DFT (r2SCAN) run on β-VO(PO₄) finished: electron self-trapping energy = 0.51 eV, separation between the self-trapped electron level and the bottom of the conduction band = 1.20 eV, E_CBM − E_level for an electron self-trapped on vanadium = 1.20 eV
DFT (r2SCAN) run on Na2MoO4 [Fddd] finished: electron self-trapping energy = 1.08 eV, separation between the self-trapped electron level and the bottom of the conduction band = 2.51 eV, E_CBM − E_level for an electron self-trapped on molybdenum = 2.51 eV